Simulation summary

- ordered Cs₀.₇₅Na₀.₂₅Ge [No. 63]: HSE06 calculated minimum direct band gap 1.77 eV, calculated SOC-corrected band gap 1.59 eV
- LiYCoF₆ [No. 102]: HSE06 calculated minimum direct band gap 5.25 eV
- VF₄ [No. 58]: HSE06 calculated minimum direct band gap 3.40 eV
- CsPrCr₂O₈ [No. 164]: HSE06 (remark: 4f levels left out) calculated minimum direct band gap 4.10 eV
- Na₂Ca₂WO₆ [No. 12]: HSE06 calculated minimum direct band gap 5.04 eV, calculated SOC-corrected band gap 4.93 eV, calculated lowest direct bandgap including spin-orbit interaction 4.95 eV
- CaNpTcO6 [P-31c]: HSE06 calculated minimum direct band gap 2.41 eV
- ordered Ta₀.₅Nb₀.₅ON [No. 12]: HSE06 calculated minimum direct band gap 3.13 eV, calculated SOC-corrected band gap 3.05 eV, calculated lowest direct bandgap including spin-orbit interaction 3.13 eV
- Rb2MgCdBi2 [P-4m2]: HSE06 calculated minimum direct band gap 0.46 eV, calculated SOC-corrected band gap 0.00 eV